Computed values

When ordered Sr0.5Ca1.5LaBiO6 (space group P1, #1) (gap: own, wavelength: 589, thickness: 500) is calculated with r2SCAN, the theoretical optical absorption edge minus bandgap is 0.25 eV, the theoretical Kane parameter E_p for the transition across the lowest direct bandgap is 1.46 eV, the real part of the complex refractive index at 589 nm is 2.05 and the double refraction for 589 nm light is 0.034.
We ran r2SCAN on CdGa4As4S (space group Cm, #8) (gap: own, wavelength: 589, thickness: 500) and found that its theoretical optical absorption edge minus bandgap is 0.12 eV, its theoretical Kane parameter E_p for the transition across the lowest direct bandgap is 5.19 eV, its real part of the complex refractive index at 589 nm is 3.48 and its double refraction for 589 nm light is 0.045.
We ran an independent-particle absorption spectrum (r2SCAN, shifted to HSE06's gap) on BaBi2O6 (space group P-31m, #162) and found that its theoretical optical absorption edge minus bandgap is 0.50 eV.
We ran an independent-particle absorption spectrum (r2SCAN+rVV10, shifted to HSE06's gap) on CsAlS2 (space group C2/c) and found that its theoretical optical absorption edge minus bandgap is 0.42 eV, its double refraction for 589 nm light is 0.002 and its real part of the complex refractive index at 589 nm is 2.04.
When Ga2Te3 (gallium(III) telluride) (space group Cc, #9) is calculated with an independent-particle absorption spectrum (r2SCAN, shifted to HSE06's gap), the theoretical optical absorption edge minus bandgap is 0.52 eV, the double refraction for 589 nm light is 0.408 and the real part of the complex refractive index at 589 nm is 3.98.
When Cu2MgGeTe4 (space group I-42m, #121) is calculated with an independent-particle absorption spectrum (r2SCAN, shifted to HSE06's gap), the theoretical optical absorption edge minus bandgap is 0.10 eV, the double refraction for 589 nm light is 0.052 and the real part of the complex refractive index at 589 nm is 2.83.
We ran an independent-particle absorption spectrum (r2SCAN, shifted to HSE06's gap) on LiCu5I6 (space group P3m1, #156) and found that its theoretical optical absorption edge minus bandgap is 0.10 eV, its double refraction for 589 nm light is 0.035 and its real part of the complex refractive index at 589 nm is 2.32.
When Bi4O7 (space group P-1, #2) is calculated with an independent-particle absorption spectrum (r2SCAN, shifted to HSE06's gap), the theoretical optical absorption edge minus bandgap is 0.21 eV, the double refraction for 589 nm light is 0.132 and the real part of the complex refractive index at 589 nm is 2.50.
When Tl2CdGeTe4 (space group I-42m) (gap: HSE06, wavelength: 589, thickness: 500) is calculated with an independent-particle absorption spectrum (r2SCAN, shifted to HSE06's gap), the theoretical optical absorption edge minus bandgap is 0.44 eV, the real part of the complex refractive index at 589 nm is 3.95 and the double refraction for 589 nm light is 0.531.
When Fe9O10 (space group P-1) (gap: HSE06, wavelength: 496, thickness: 200) is calculated with an independent-particle absorption spectrum (r2SCAN+U, shifted to HSE06's gap), the theoretical optical absorption edge minus bandgap is 0.11 eV, the real part of the complex refractive index at 496 nm is 2.10 and the double refraction for 496 nm light is 0.719.
We ran an independent-particle absorption spectrum (r2SCAN, shifted to HSE06's gap) on Y3GaO6 (space group Cmc2_1, #36) and found that its theoretical optical absorption edge minus bandgap is 0.25 eV, its double refraction for 589 nm light is 0.035 and its real part of the complex refractive index at 589 nm is 1.94.
We ran r2SCAN+U on Y2FeCrO6 (space group P2_1/c, #14) (gap: own, wavelength: 589, thickness: 500) and found that its theoretical optical absorption edge minus bandgap is 0.19 eV, its theoretical Kane parameter E_p for the transition across the lowest direct bandgap is 0.09 eV, its real part of the complex refractive index at 589 nm is 2.57 and its double refraction for 589 nm light is 0.153.
We ran an independent-particle absorption spectrum (r2SCAN+rVV10, shifted to HSE06's gap) on CuZn2AlS4 (space group I-42m) and found that its theoretical optical absorption edge minus bandgap is 0.13 eV, its double refraction for 589 nm light is 0.007 and its real part of the complex refractive index at 589 nm is 2.42.
We ran an independent-particle absorption spectrum (r2SCAN+rVV10, shifted to HSE06's gap) on chalcopyrite copper aluminum ditelluride and found that its theoretical optical absorption edge minus bandgap is 0.10 eV, its double refraction for 589 nm light is 0.002 and its real part of the complex refractive index at 589 nm is 3.18. In the lab, it shows a refractive index of 3.3 (chalcopyrite).
We ran an independent-particle absorption spectrum (r2SCAN, shifted to HSE06's gap) on Sr2Cu2ZrSe5 (space group C2/m, #12) (gap: HSE06, wavelength: 589, thickness: 500) and found that its theoretical optical absorption edge minus bandgap is 0.24 eV, its real part of the complex refractive index at 589 nm is 3.76 and its double refraction for 589 nm light is 1.585.
When Zn5SeS4 (space group I-4) is calculated with an independent-particle absorption spectrum (r2SCAN, shifted to HSE06's gap), the theoretical optical absorption edge minus bandgap is 0.03 eV, the double refraction for 589 nm light is 0.001 and the real part of the complex refractive index at 589 nm is 2.42.
We ran an independent-particle absorption spectrum (r2SCAN, shifted to HSE06's gap) on PbTi2O6 (space group Pbcn) and found that its theoretical optical absorption edge minus bandgap is 0.19 eV, its double refraction for 589 nm light is 0.129 and its real part of the complex refractive index at 589 nm is 2.50.
When Zn2GaO2N (space group Cmc21) is calculated with an independent-particle absorption spectrum (r2SCAN, shifted to HSE06's gap), the theoretical optical absorption edge minus bandgap is 0.02 eV, the double refraction for 589 nm light is 0.028 and the real part of the complex refractive index at 589 nm is 2.13.
We ran an independent-particle absorption spectrum (r2SCAN, shifted to HSE06's gap) on zinc aluminate spinel (space group Fd-3m, #227) (gap: HSE06, wavelength: 589, thickness: 500) and found that its theoretical optical absorption edge minus bandgap is 0.01 eV, its real part of the complex refractive index at 589 nm is 1.75 and its double refraction for 589 nm light is 0.000. When it is measured, the refractive index is 1.78 (single crystal, at 589 nm, 298 K).
When Sr2AlSbO6 (space group Fm-3m) is calculated with an independent-particle absorption spectrum (r2SCAN, shifted to HSE06's gap), the theoretical optical absorption edge minus bandgap is 0.82 eV, the double refraction for 589 nm light is 0.000 and the real part of the complex refractive index at 589 nm is 1.88.
When SiTeS (space group C2/m, #12) is calculated with an independent-particle absorption spectrum (r2SCAN+rVV10, shifted to HSE06's gap), the theoretical optical absorption edge minus bandgap is 0.50 eV, the double refraction for 589 nm light is 0.612 and the real part of the complex refractive index at 589 nm is 2.65.
We ran an independent-particle absorption spectrum (r2SCAN, shifted to HSE06's gap) on TiGeO4 (space group I41md) and found that its theoretical optical absorption edge minus bandgap is 0.82 eV, its double refraction for 589 nm light is 0.141 and its real part of the complex refractive index at 589 nm is 2.28.
When Sc2HfO5 (space group Cmcm, #63) (gap: G0W0, wavelength: 355, thickness: 500) is calculated with an independent-particle absorption spectrum (r2SCAN, shifted to G0W0's gap), the theoretical optical absorption edge minus bandgap is 0.07 eV, the real part of the complex refractive index at 355 nm is 1.93 and the double refraction for 355 nm light is 0.035.
When La2Sn2O7 (space group Fd-3m) is calculated with an independent-particle absorption spectrum (r2SCAN, shifted to HSE06's gap), the theoretical optical absorption edge minus bandgap is 0.49 eV, the double refraction for 589 nm light is 0.000 and the real part of the complex refractive index at 589 nm is 2.02.